First-principles data

Sc substituting for Al at the coincidence interface of Al3Sc(111) with N-terminated TiN(111), most stable site, one antisite atom per 0.87 nm², matched at 1:4 surface cells, rotated by 0°, TiN strained by -3.4% and -3.4%; r2SCAN meta-GGA (remark: an idealized interface, with no sites tried inside the TiN); r_min(Sc-N), measured from the antisite atom: 2.10 angstrom; r_min(Sc-Al), measured from the antisite atom: 2.87 angstrom; Hirshfeld local moment of the Sc antisite: 0.00 Bohr magnetons; Voronoi volume of the Sc antisite: 13.7 Å³